First-principles data

Compound & Case & Functional & Bader charge of the Se atom (in the top atomic layer) [e] & Bader charge of the Se atom (in the second atomic layer) [e] & Bader charge of the Se atom (in the third atomic layer) [e] & Bader charge of the Se atom (in the fourth atomic layer) [e] & Bader charge of the Se atom (in the sixth atomic layer) [e] \\
\hline
clean (110)-oriented GaAs surface & neutral Se atom on As's site, 1.35 nm² cell & r²SCAN+rVV10 & -0.77 & -0.81 & -0.82 & -0.81 & -0.81 \\